formula	symmetry	case	functional	result
Pd2Al	Pnma	r2SCAN cell and atomic positions, with c > a > b	GGA-PBEsol	product ρλ of resistivity and mean free path (constant mean free path, along a) 20.6 ×10⁻¹⁶ Ω m²; product ρλ of resistivity and mean free path (constant mean free path, along b) 11.4 ×10⁻¹⁶ Ω m²; product ρλ of resistivity and mean free path (constant mean free path, along c) 10.8 ×10⁻¹⁶ Ω m²; product ρλ of resistivity and mean free path (constant mean free path, from the conductivity's mean over directions) 13.1 ×10⁻¹⁶ Ω m²
LuCoC2	Amm2	r2SCAN structure, axes a < b < c	r2SCAN+SOC	product ρλ of resistivity and mean free path (constant mean free path, along a) 13.9 ×10⁻¹⁶ Ω m²; product ρλ of resistivity and mean free path (constant mean free path, along b) 32.8 ×10⁻¹⁶ Ω m²; product ρλ of resistivity and mean free path (constant mean free path, along c) 27.3 ×10⁻¹⁶ Ω m²; product ρλ of resistivity and mean free path (constant mean free path, from the conductivity's mean over directions) 21.6 ×10⁻¹⁶ Ω m²
LuNiGe	Pnma	r2SCAN cell and atomic positions, with c > a > b	HSE06	product ρλ of resistivity and mean free path (constant mean free path, along a) 18.0 ×10⁻¹⁶ Ω m²; product ρλ of resistivity and mean free path (constant mean free path, along b) 10.7 ×10⁻¹⁶ Ω m²; product ρλ of resistivity and mean free path (constant mean free path, along c) 24.0 ×10⁻¹⁶ Ω m²; product ρλ of resistivity and mean free path (constant mean free path, from the conductivity's mean over directions) 15.8 ×10⁻¹⁶ Ω m²
AuPb3	I-42m	after r2SCAN structural relaxation	r²SCAN	product ρλ of resistivity and mean free path (constant mean free path, along a) 25.5 ×10⁻¹⁶ Ω m²; product ρλ of resistivity and mean free path (constant mean free path, along c) 14.9 ×10⁻¹⁶ Ω m²; product ρλ of resistivity and mean free path (constant mean free path, from the conductivity's mean over directions) 20.6 ×10⁻¹⁶ Ω m²
MgNi2P	Pnma	r2SCAN-optimized geometry, lattice parameters a > b > c	GGA-PBEsol	product ρλ of resistivity and mean free path (constant mean free path, along a) 38.0 ×10⁻¹⁶ Ω m²; product ρλ of resistivity and mean free path (constant mean free path, along b) 21.7 ×10⁻¹⁶ Ω m²; product ρλ of resistivity and mean free path (constant mean free path, along c) 19.2 ×10⁻¹⁶ Ω m²; product ρλ of resistivity and mean free path (constant mean free path, from the conductivity's mean over directions) 24.1 ×10⁻¹⁶ Ω m²
Mg2Ir5BeB2	P4/mbm	r2SCAN structure	GGA-PBEsol	product ρλ of resistivity and mean free path (constant mean free path, along a) 21.1 ×10⁻¹⁶ Ω m²; product ρλ of resistivity and mean free path (constant mean free path, along c) 6.27 ×10⁻¹⁶ Ω m²; product ρλ of resistivity and mean free path (constant mean free path, from the conductivity's mean over directions) 11.8 ×10⁻¹⁶ Ω m²
LaRh2Ge2	I4/mmm	r2SCAN structure	HSE06	product ρλ of resistivity and mean free path (constant mean free path, along a) 28.4 ×10⁻¹⁶ Ω m²; product ρλ of resistivity and mean free path (constant mean free path, along c) 10.9 ×10⁻¹⁶ Ω m²; product ρλ of resistivity and mean free path (constant mean free path, from the conductivity's mean over directions) 18.5 ×10⁻¹⁶ Ω m²
NiSb2	Pnnm	r2SCAN structure, axes c < a < b	GGA-PBEsol	product ρλ of resistivity and mean free path (constant mean free path, along a) 13.2 ×10⁻¹⁶ Ω m²; product ρλ of resistivity and mean free path (constant mean free path, along b) 16.4 ×10⁻¹⁶ Ω m²; product ρλ of resistivity and mean free path (constant mean free path, along c) 12.2 ×10⁻¹⁶ Ω m²; product ρλ of resistivity and mean free path (constant mean free path, from the conductivity's mean over directions) 13.7 ×10⁻¹⁶ Ω m²